Q: What does LDA give for a (010)-oriented AuCu3Sn4 surface (space group C2/m) (10.7 Å thin film)?
A: The work function is 4.42 eV.

Q: What does optB86b-vdW give for a 2D form of TiSnSSe3 (space group Cm) (1-layer slab)?
A: The energy of formation is -0.68 eV/atom.

Task: estimate the r²SCAN result for a (110) slab of PtNiZn2 (approximately 9 Å in thickness, {101}-oriented with respect to the parent tetragonal axes).
Answer: work function 4.92 eV

Q: What does PBE0@PBE give for a neutral O vacancy (site 2 of 3) in Ge3SiO8 (space group Immm) (36-atom cell)?
A: The theoretical widest gap near the Fermi level is 4.523 eV and the theoretical gap between filled and empty levels is 4.523 eV.

Task: estimate the PBEsol result for the (110) face of metacinnabar (mercury sulfide) (8.3 Å thin film).
Answer: electron affinity 4.83 eV

Q: What does r²SCAN give for Mg2Zn5O7 (space group R3m)?
A: The lattice constant a is 3.224 Å and the lattice constant c is 55.07 Å.

Task: estimate the rSCAN result for a neutral vacancy on the N sublattice (next to 1 Al and 3 Y) in Y2AlN3 (space group R3) (supercell size: 24 atoms).
Answer: net spin moment of the cell 1 μB and largest spin moment on one atom 0.169 μB

Q: What does r2SCAN+D3(BJ) give for a (10-10)-oriented HgZnSe2 surface (space group P6_3mc) (3.6 Å thin film)?
A: The electron affinity is 4.23 eV.